Simulation summary

formula & symmetry & theory & calculated band gap [eV] \\
\hline
La3Ni2O7 & No. 63 & r²SCAN & 0.4 \\